Calculated properties

According to r2SCAN+rVV10, the reaction Zr-O + H2 → Zr-H + H-O of one molecule with one Zr-O bond in Zr₂Al₂O₇ in the amorphous state (at one 2.17 Å bond picked as typical, with the attacked Zr bonded to 7 O, and the leaving O to 1 Al and 2 Zr at angles of 97° and 107° to the bond, before the molecule comes) (remark: a learned potential made the glass) has a q_Bader(attacked Zr) of 2.66 e and a Bader charge on the leaving O atom of -1.42 e.